DFT results

compound  space group  system  theory  result
HfZrO4 (HZO)  Pc, #7  (010) facet, 15.7 Å slab  r2SCAN  E_surf 1.53 J/m^2
FeSi-type ruthenium monosilicide  -  P at the Si position, 1 out of 16  PBEsol  lattice parameter a 4.690 Å; ⟨dNN⟩ (dopant site, 13-fold coordination) 2.707 Å; ΔV_atom/V_atom 0.141 %